Ge2Si (P-1), Sn substituting for Ge (site 3 of 4), 1 in 16 / DFT (PBE) / lattice constant a: 4.029 Å / lattice parameter b: 6.980 Å / c: 10.64 Å / ⟨d⟩ from the doped site to its 4 NNs: 2.586 Å / ΔV/V (per-atom volumes): 1.976 %
GaAl3N4 (Pm) / DFT (PBE) / lattice constant a: 5.082 Å / lattice parameter b: 3.150 Å / c: 5.454 Å
GaAlO₃ (112̄0) (R3̄, rhombohedral), 7.3 Å thick / DFT (PBEsol) / conduction band minimum below the vacuum level: 4.71 eV
NbIrSi (001) (Pnma, orthorhombic), 7.3 Å thick / DFT (r2SCAN) / mean density of states in a window of roughly ±0.2 eV centred on EF: 0.691 states/eV per atom
SnTe₂ (001) (Pa3̄, cubic), 3.7 Å thick / PET-OMAD-S (machine-learned potential) / specific surface energy: 0.30 J/m²
CoNiGeSi (001) (P2₁, monoclinic), 9.2 Å thick / DFT (PBE) / E_vac − EF: 4.45 eV
InGaSe₂ (R3m, rhombohedral), sheet, 2L / r²SCAN+SOC (remark: doubtful) / IP: 5.57 eV
SbGaSe₂S, sheet / DFT (PBEsol) (remark: doubtful) / IP: 5.47 eV
AlN, (11-20) film, thickness ≈ 8 Å, Sc substituted for the outermost Al / vdW-DF-cx / IP: 3.49 eV
1T-HfS2 (P-3m1), neutral H interstitial, 27-atom cell / r²SCAN+rVV10 (remark: doubtful) / cell spin magnetic moment: 0.466 μB / highest spin magnetic moment among all atomic sites: 0.039 μB
Hf₃Ge₂ (P4/mbm, tetragonal), neutral Ge vacancy defect, 30-atom simulation cell / DFT (PBEsol) / mean outward relaxation of the nearest neighbours around the defect: -0.025 Å / maximum host-atom displacement Δr_max: 0.070 Å
Y3Sc4N7 (R3m) / MACE-MPA-0 (machine-learned potential) / bulk modulus B0: 186 GPa
GaAlAs₂ (Cm, monoclinic) / PET-OMAD-S (machine-learned potential) / V/N: 22.8 A^3/atom
Bi₂GaAlO₆ (R3, rhombohedral) / PBE0+D3(BJ)-ATM / computed largest eigenvalue gap in the neighborhood of the Fermi level: 4.762 eV / computed energy gap between occupied and unoccupied states: 4.762 eV
PbZnS2 (Cm) / RPBE (remark: doubtful: it includes the strain energy of another functional's geometry) / formation energy: -0.44 eV per atom
Hf2CH (R-3m), (11-20) surface, 9.8 Å film / DFT (PBE) / mean density of states in a window of roughly ±0.2 eV centred on EF: 0.512 states/eV per atom